When a germanium–titanium defect pair (GeAl–TiAl) in aluminium nitride (charge -2) is calculated with r²SCAN (remark: such values missed their lab check, which had only other elements), the Al 2p binding-energy shift from the defect-free crystal in the initial-state approximation (average of 2 atoms 2.7 Å from the defect center) is -0.98 eV, the Al 2p binding-energy shift from the defect-free crystal in the initial-state approximation (average of 2 atoms 2.9 Å from the defect center) is -1.09 eV, the Al 2p binding-energy shift from the defect-free crystal in the initial-state approximation (average of 2 atoms 3.4 Å from the defect center) is -0.66 eV and the initial-state Al 2p core-level shift ΔE_B with respect to the perfect crystal for the atom at 3.7 Å from the defect centre is -1.06 eV.